AuCuIn in I4mm, (110) facet, 9.6 Å thick layer by DFT-PBEsol (remark: doubtful) → workfunction 4.58 eV
Al8P2As3Sb3 in Cm, Te-on-Sb substitution (site 1 of 3), 1 in every 12 substituted by DFT-HSE06 → calculated largest gap near EF 1.473 eV, calculated E_LUMO − E_HOMO 0.000 eV
CrB-type YGe, (100) facet, 6.4 Å thick layer by DFT-PBEsol → D(E) averaged from about 0.2 eV below to about 0.2 eV above EF 1.110 states/eV per atom
BiSbTe3 in Pmn21, two-dimensional crystal, 1L by rVV10 → energy of cleavage 0.40 J/m^2
zirconium germanate (ZrGeO4) in P21/c by r²SCAN+rVV10 → calculated min. direct gap 3.142 eV
In3As2Sb in P63mc, neutral As-on-Sb antisite defect, 36-atom supercell, elemental reference states by vdW-DF-cx (remark: doubtful: it includes the strain energy of another functional's geometry) → E_f -0.37 eV
Hf5Ga2N3 in R-3m, neutral Hf monovacancy (site 3 of 3), 40-atom supercell, elemental reference states by r²SCAN+SOC (remark: doubtful: it includes the strain energy of another functional's geometry) → E_f 2.55 eV
Hg2Zn3Se5 in Imm2 by SevenNet-0 (machine-learned potential) → shear modulus (VRH average) 15.83 GPa, E_VRH 42.89 GPa, Poisson's ratio (Voigt–Reuss–Hill average) 0.354, aggregate compressional wave velocity VP 3.355 km/s, isotropic aggregate VS 1.593 km/s, Debye temperature ΘD from the average sound velocity 179.2 K
ScRhCu2 in I4/mmm by DFT (LDA) → Debye temperature ΘD from the average sound velocity 411.3 K
SrMgZnGa2 in I-4m2 by DFT-HSE06 → D(E) averaged from about 0.2 eV below to about 0.2 eV above EF 0.341 states/eV per atom
Y3NiCu2Al3 in P-62m, (10-10) facet, 12.0 Å thick layer by DFT-HSE06 → workfunction 2.90 eV
Mg2PtPd3 in Cmmm, (010) facet, 12.1 Å thick layer by optPBE-vdW → calculated band gap Eg 0.00 eV